Calculated properties

At the SOGGA level, substitutional cobalt on the aluminum site (next to 8 Al and 4 Ti) in HfGa2-type Al₂Ti (1 out of 16) shows a ΔE_sub of 0.3 eV.

According to r2SCAN meta-GGA, substitutional silver on the palladium site in Cu₂Pd₆B (Fm3̄m) (1 out of 24) (remark: doubtful) has a ΔE_sub of 0.5 eV.

At the rev-vdW-DF2 level, substitutional scandium on the zirconium site in ordered MgZr₀.₅Ti₀.₅N₂ (P2/m) (1 out of 4) (remark: doubtful: it includes the strain energy of another functional's geometry) shows a ΔE_sub of 0.9 eV.

According to HSE06 hybrid DFT, substitutional palladium on the ruthenium site in Ru₂SrGeP (I4mm) (1 out of 10) has a ΔE_sub of -0.3 eV.

According to DFT (PBEsol), a substitutional selenium atom in Te (Pm3̄m) (1 out of 64) has a ΔE_sub of 0.1 eV.

According to DFT (PBEsol), substitutional silver on the zinc site in Sn₂ZnBa (C2/c) (1 out of 8) has a ΔE_sub of -0.1 eV.

According to r2SCAN meta-GGA, substitutional ruthenium on the rhodium site (next to 12 Rh) in PdRh₃ (P4/mmm) (1 out of 24) has a ΔE_sub of -0.1 eV.

At the r2SCAN meta-GGA level, substitutional hafnium on the titanium site in In₅Ti₂ (P4/mbm) (1 out of 8) shows a ΔE_sub of 0.0 eV.

According to SevenNet-0 (machine-learned potential), substitutional hydrogen on the nitrogen site (next to 2 Mg and 4 Zr) in Zr₄MgN₅ (I4/m) (1 out of 15) has a ΔE_sub of 2.6 eV.

According to MS1, substitutional antimony on the arsenic site (4-fold site) in Ir₄MnLa₂As₃ (C222) (1 out of 9) (remark: not the ground state; doubtful: it includes the strain energy of another functional's geometry) has a ΔE_sub of 0.3 eV.

At the DFT (PBEsol) level, substitutional tungsten on the antimony site (site 2 of 2) in hexagonal GeSb₄Te₇ (P3̄m1) (1 out of 16) (remark: doubtful: it includes the strain energy of another functional's geometry) shows a ΔE_sub of 2.2 eV.

According to SevenNet-0 (machine-learned potential), Cl substituting for F (3-fold site) in LiSr3Be3B3O9F4 (R3m) (1 in 8) has a ΔE_sub of 3.7 eV.

At the PET-OMat-S (machine-learned potential) level, substitutional silver on the gold site (3-fold site) in Al₂Au₄Sr₃ (C2/m) (1 out of 12) shows a ΔE_sub of 1.0 eV.

According to r2SCAN meta-GGA, substitutional silicon on the niobium site in NbB₂ (P3̄m1) (1 out of 18) has a ΔE_sub of 5.2 eV.

According to r2SCAN-L, substitutional antimony on the tantalum site in TaSi₄C₅ (P3m1) (1 out of 4) (remark: doubtful: it includes the strain energy of another functional's geometry) has a ΔE_sub of 3.2 eV.

According to MACE-MPA-0 (machine-learned potential), substitutional gallium on the lead site in TiRu₂PbO₆ (R3) (1 out of 4) has a ΔE_sub of -1.2 eV.

At the BLYP level, substitutional tellurium on the iodine site in Li₃ClI₂ (Imm2) (1 out of 10) (remark: doubtful: it includes the strain energy of another functional's geometry) shows a ΔE_sub of 2.1 eV.

According to HSE06 hybrid DFT, substitutional chlorine on the selenium site in ZnBeSe₂ (P4̄m2) (1 out of 16) (remark: doubtful: it includes the strain energy of another functional's geometry) has a ΔE_sub of 2.4 eV.

According to SevenNet-l3i5 (machine-learned potential), substitutional lutetium on the scandium site in Ti₃Sc (P6₃/mmc) (1 out of 6) has a ΔE_sub of 0.1 eV.

At the optPBE-vdW level, substitutional cadmium on the gallium site (site 2 of 2) in ordered In₀.₆Ga₀.₄As₀.₂Sb₀.₈ (C2) (1 out of 6) shows a ΔE_sub of 0.5 eV.

According to optPBE-vdW, substitutional magnesium on the cobalt site in orthorhombic CoSe₂ (Pnnm) (1 out of 8) (remark: doubtful: it includes the strain energy of another functional's geometry) has a ΔE_sub of -0.8 eV.

According to DFT (PBEsol), substitutional sulfur on the boron site in orthorhombic RuB₂ (1 out of 16) has a ΔE_sub of 2.8 eV.

According to MACE-MPA-0 (machine-learned potential), Ni substituting for Si (4-fold site) in Sr2MgAu4Si3 (P-4m2) (1 in 12) has a ΔE_sub of 0.9 eV.

According to HSE06 hybrid DFT, substitutional bromine on the boron site in AlB2-type MgB₂ (1 out of 48) has a ΔE_sub of 2.7 eV.